First-principles data

rev-vdW-DF2//r2SCAN+rVV10 predicts that the reaction SiH3CH3(g) → SiH2CH3* + H* (dissociative adsorption) at two neighbouring rebonded atoms at a step's foot (bare Si and bare Si) on clean Si(001)-2×1 with rebonded SB steps (4.73 nm² cell) (remark: r2SCAN+rVV10 missed its lab check on barriers; the steps were kept buckled, though a level form with spins is lower in some methods) has an energy of the transition state above the separated reactants of -0.33 eV.

rev-vdW-DF2//r2SCAN+rVV10 gives the reaction [CH3S]* + Mo(CO)6 → [CH3S]Mo(CO)5* + CO at a full inhibitor layer of methanethiol (bound by MeSH + OH* → CH3S* + H2O; 4.5 per nm²) on amorphous Al₂O₃ film surface with an areal OH density of 7.2/nm² (in-plane cell area 1.11 nm²) (remark: not checked against measurements; one patch of a glass that a learned potential made; the slab has a lower form) a saddle-point energy relative to the isolated reactants of 0.75 eV, an energy barrier with respect to the adsorbed state of 1.29 eV, a reaction energy from the separated reactants to the adsorbed products of 0.44 eV and an E(separated products) − E(separated reactants) of 0.44 eV.

optB88-vdW//r2SCAN+rVV10 gives the reaction Mo(CO)6 → Mo(CO)5* + CO at a full inhibitor layer of 2,2,6,6-tetramethyl-3,5-heptanedione (enol) (bound by Hthd + OH* → C11H19O2* + H2O; 1.4 per nm²) on amorphous SiO₂ film surface with an areal OH density of 4.1/nm² (in-plane cell area 1.45 nm²) (remark: not checked against measurements; an unconfirmed saddle; one patch of a glass that a learned potential made; the reference layer relaxed to a lower form; the slab has a lower form) a saddle-point energy relative to the isolated reactants of 1.04 eV, an energy barrier with respect to the adsorbed state of 1.80 eV and a ΔE‡ shift of the TS level by the inhibitor (inhibited − uninhibited, best site on each) of 0.89 eV.

r2SCAN+rVV10 predicts that the reaction N-H* + Ru(EtCp)2 → N-Ru(EtCp)* + EtCpH (Ru(EtCp)2 = bis(ethylcyclopentadienyl)ruthenium) at a full inhibitor layer of benzoic acid (bound by PhCOOH + NH2* → C7H5O2* + NH3; 4.3 per nm²), less one molecule per cell, on amorphous Si₃N₄ with surface densities of 4.3 NH₂ and 4.3 NH per nm² (in-plane cell area 1.16 nm²) (remark: not checked against measurements; from a constrained structure, not a true saddle; its edge-sharing tetrahedra may be unusually reactive; one patch of a glass that a learned potential made; the slab has a lower form) has a saddle-point energy relative to the isolated reactants of 4.66 eV, an energy barrier with respect to the adsorbed state of 5.50 eV and a ΔE‡ shift of the TS level by the inhibitor (inhibited − uninhibited, best site on each) of 3.05 eV.

optB88-vdW//r2SCAN+rVV10 gives the reaction Hf(NMe2)4 → C8H23HfN4* + H* (by C-H scission; Hf(NMe2)4 = tetrakis(dimethylamido)hafnium) at a full inhibitor layer of butanethiol (bound by BuSH → C4H9S* + ½ H2; 5.7 per nm²), less one molecule per cell, on bare Ru(0001) (1.57 nm² cell) (remark: not checked against measurements; an unconfirmed saddle) a saddle-point energy relative to the isolated reactants of 1.40 eV, an energy barrier with respect to the adsorbed state of 2.33 eV and a ΔE‡ shift of the TS level by the inhibitor (inhibited − uninhibited, best site on each) of 4.13 eV.

r2SCAN+rVV10 predicts that the reaction [C5H7O2]* + Hf(MeCp)2Me(OMe) → Me* + [C5H7O2]Hf(MeCp)2(OMe)* (Hf(MeCp)2Me(OMe) = methoxo(methyl)bis(methylcyclopentadienyl)hafnium) at a full inhibitor layer of acetylacetone (enol) (bound by Hacac → C5H7O2* + ½ H2; 2.7 per nm²) on bare Cu(111) (1.48 nm² cell) (remark: not checked against measurements; from a constrained structure, not a true saddle; the true top may be higher) has a saddle-point energy relative to the isolated reactants of 0.34 eV and an energy barrier with respect to the adsorbed state of 1.02 eV.

optB88-vdW//r2SCAN+rVV10 predicts that the reaction Mo(CO)6 → Mo(CO)6* (between the inhibitors) at a full inhibitor layer of butyl(dimethylamino)dimethylsilane (bound by SiMe2(nBu)(NMe2) → SiC8H20N* + ½ H2; 2.0 per nm²) on clean W(110) surface (in-plane cell area 1.48 nm²) (remark: not checked against measurements; the inhibitors move aside, over an unknown barrier; the top may be a constrained point on the way into the layer) has a saddle-point energy relative to the isolated reactants of 1.23 eV and an energy barrier with respect to the adsorbed state of 1.96 eV.

HSE06-D3(BJ)//r2SCAN+rVV10 predicts that the reaction Ru(EtCp)2 → Ru(EtCp)* + EtCp* (Ru(EtCp)2 = bis(ethylcyclopentadienyl)ruthenium) on amorphous HfO₂ film surface with an areal OH density of 6.7/nm² (in-plane cell area 1.19 nm²) (remark: r2SCAN+rVV10 missed its lab check on barriers; one patch of a glass that a learned potential made; the saddle may be that of another motion) has a saddle-point energy relative to the isolated reactants of 1.68 eV.